| formula | space group | system | theory | remark | result |
|---|---|---|---|---|---|
| orthorhombic intermetallic ScRhSn₂ | Pbam, no. 55 | non-spin-polarized | r2SCAN | - | formation energy -0.65 eV atom⁻¹ |
| rhombohedral copper molybdenum oxide CuMoO₂ | R3̄m, no. 166 | - | r2SCAN+U | - | shear modulus 29 GPa; modulus of elasticity 82 GPa |
| monoclinic CaMn₂GeN₄ | P2₁/c, no. 14 | - | r2SCAN+U | - | calculated density 4.89 g cm⁻³; E_hull (compound itself excluded from the hull) 69 meV per atom |
| triclinic strontium nickel boride Sr₃Ni₈B₈ | P1̄, no. 2 | - | r2SCAN | - | formation energy -0.35 eV atom⁻¹ |
| MgPtTe | F-43m | start: HSE06 | G₀W₀@HSE06 with spin-orbit coupling | - | G0W0 class margin 0.51 eV; E_inv (G0W0, negative for inverted bands) -2.50 eV; persistent inversion energy in the single-shot GW approximation -0.51 eV |
| orthorhombic intermetallic ScCr₂Co | Pmma, no. 51 | - | r2SCAN | - | maximum local magnetic moment 2.84 μB; saturation magnetization 0.05 T; magnitude of the spin polarisation of the Fermi-level density of states 20 % |
| monoclinic lanthanum titanium tungsten sulfide La₂TiWS₆ | P2₁, no. 4 | - | r2SCAN+rVV10 | - | calculated density 5.69 g cm⁻³; E_hull (compound itself excluded from the hull) 34 meV per atom; cohesion energy 5.88 eV atom⁻¹; total density of states (TDOS) at EF 0.13 per eV per atom |
| monoclinic In₂GaTe₄Br | C2, no. 5 | light: sun, lifetime: 1, gap: HSE06, bands: semilocal | HSE06, with r2SCAN's spin-orbit correction | - | calculated band gap Eg in the photovoltaic cell 1.58 eV |
| tetragonal MgB₅₀C₂ | P4̄2m, no. 111 | - | r2SCAN | - | net magnetization 0.00 μ_B/atom |
| MgSc2S4 | C2/m | - | r2SCAN | - | K0 84 GPa |
| monoclinic GeSi₂Te₅ | P2₁/c, no. 14 | - | r2SCAN+rVV10 | - | formation energy -0.06 eV atom⁻¹ |
| triclinic intermetallic HfFeCu₂ | P1, no. 1 | - | r2SCAN | the magnetic order is undecided | net magnetization 0.46 μ_B/atom |
| rhombohedral ZnTe (zinc telluride) | R3m, no. 160 | light: 520, lifetime: 1, gap: HSE06, bands: semilocal | a photovoltaic cell's simulation (drift-diffusion, with HSE06's gap and AMSET on r2SCAN's bands) | - | laser power converter efficiency at a wavelength of 520 nm 61.6 %; short-circuit responsivity under a 520 nm laser 408 mA/W; fill factor (FF) under a 520 nm laser 86 % |
| monoclinic RbInGeCl₆ | Pc, no. 7 | - | r2SCAN | - | calculated density 2.89 g cm⁻³; E_hull (compound itself excluded from the hull) 79 meV per atom; cohesion energy 3.03 eV atom⁻¹ |
| CaCd2P2 | P-3m1 | - | r2SCAN | - | formation energy -0.72 eV atom⁻¹ |
| orthorhombic Mg₂(BO₃)(OH) | Pna2₁, no. 33 | - | HSE06 | - | calculated E_gap 7.20 eV |
| monoclinic Zn₃Fe₂GeS₈ | Pc, no. 7 | - | r2SCAN | - | net magnetization 0.00 μ_B/atom |
| monoclinic ZrBr₄ (zirconium tetrabromide) | P2/c, no. 13 | - | r2SCAN+rVV10 | - | K0 13 GPa |
| trigonal copper silicide CuSi₂ | P3̄, no. 147 | - | r2SCAN | - | formation energy 0.05 eV atom⁻¹ |
| hexagonal titanium cadmium boride Ti₄Cd₃B₆ | P6̄m2, no. 187 | - | r2SCAN | - | V/N 12.0 Å^3/atom |
| trigonal tungsten molybdenum nitride WMo₂N₆ | P3m1, no. 156 | - | r2SCAN | - | V/N 9.5 Å^3/atom |
| FeCoSi4 | P4/mmm | no spin | r2SCAN | - | calculated density 4.98 g cm⁻³; cohesion energy 4.91 eV atom⁻¹; total density of states (TDOS) at EF 0.61 per eV per atom |
| monoclinic intermetallic Nd₂PdBi | P2₁/c, no. 14 | non-spin-polarized | r2SCAN | - | V/N 27.8 Å^3/atom |
| trigonal iron molybdenum chloride FeMoCl₆ | P3̄1m, no. 162 | - | r2SCAN+U+rVV10 | - | maximum local magnetic moment 4.01 μB; saturation magnetization 0.00 T; energy by which FM order is favored over the best competing order -104 meV per magnetic atom |